First-principles data

tetragonal CuO (P42/mmc), (101) face, 7.6 Å film
functional: rev-vdW-DF2
workfunction: 5.7 eV
measured: CuO (C2/c): work function 5.34 eV (photoelectric threshold of semiconductor, surface possibly not fully clean)

Pd3P, slab cut parallel to the (010) plane, about 7 Å thick, with Au for the outermost Pd
functional: DFT-PBEsol
workfunction: 5.1 eV

hexagonal Ni2AsI (P-6m2), (11-20) face, 3.7 Å film
functional: DFT (LDA)
workfunction: 4.5 eV

B33 ZrNi (Cmcm), (110) surface, 12.5 Å film
functional: DFT-PBE
workfunction: 3.0 eV

tetragonal CdCoIrSi (P4mm), (110) face, 8.0 Å film
functional: DFT (LDA)
workfunction: 5.0 eV

hexagonal PbGaIr2 (P-6m2), (11-20) face, 7.9 Å film
functional: DFT-PBE
workfunction: 4.8 eV

tetragonal Ru2NbTa (P4/mmm), (110) face, 8.7 Å film
functional: DFT-PBE
workfunction: 4.6 eV

cubic BiMg3 (Pm-3m), (111) face, 10.5 Å film
functional: PBE+D3(BJ)
workfunction: 3.9 eV

monoclinic MoW2Si6 (C2/m), (100) face, 5.9 Å film
functional: DFT-PBE
workfunction: 4.9 eV

Cu3Sn (P63/mmc), (0001) surface, 6.4 Å film
functional: DFT-PBEsol
workfunction: 4.6 eV

TiSe (Pnma), (100) surface, 9.6 Å film
functional: DFT-PBEsol
workfunction: 4.7 eV

Si2CGe (R3m), (11-20) surface, 6.7 Å film
functional: revPBE
workfunction: 4.3 eV

Sn4VTaS2Se10, two-dimensional (2D) nanosheet
functional: DFT-PBE
remark: doubtful
workfunction: 5.7 eV

orthorhombic MoWTa (Fmm2), (010) face, 4.6 Å film
functional: DFT-PBE
workfunction: 4.6 eV

rhombohedral PtTe (R-3m), (11-20) face, 5.9 Å film
functional: WC
workfunction: 4.6 eV

monoclinic VHfO4 (P21), (001) face, 5.0 Å film
functional: DFT-PBEsol
workfunction: 3.0 eV